Simulation summary

We ran RPBE on r2SCAN+rVV10 geometries on a single Li adatom on free-standing pristine graphene under 4% biaxial tensile strain (remark: not checked against measurements) and found that its penetration barrier through the sheet from the landing site is 5.93 eV.